First-principles data

Formula, System, Functional, Remark, Result
anatase TiO2(001) hydroxylated to 4.7 terminal OH groups/nm², "N atom (in C6H16N, which has no bond to the surface; bonded to H and 3 C; donating an H bond to O) of reacted NEt3 (turned into C6H16N (with H from the slab, with no bond to the surface)), coverage = 0.78/nm2", r²SCAN+rVV10, the real surface's full reconstruction is left out; other products may be lower, bonded N–H distance 1.08 Å; distance from N to its nearest bonded C neighbour 1.49 Å; maximum bond distance r_max(N–C) 1.50 Å; H-to-acceptor separation in the H bond donated to oxygen 1.54 Å; z coordinate relative to the highest non-hydrogen atom of the slab without adsorbate 2.1 Å
"SiO2(101) (α-cristobalite, 4.9 NH2 nm⁻²)", "surface N atom (bonded to H and Si, and to Zr of the adsorbate; accepting an H bond from N; level with the adsorbate-free surface's top heavy atom) beside the adsorbed product of the step N-H* + Zr(NMe2)4 → N-Zr(NMe2)3* + HNMe2, coverage = 0.61/nm2", r²SCAN+rVV10, "one of several forms of this termination; the surface is metastable, as it has a lower form; the product may have lower forms", bonded N–H distance 1.02 Å; bonded N–Si distance 1.69 Å; d(N–Zr_ads) 2.13 Å; H···A contact length of the accepted hydrogen bond (D = N) 2.39 Å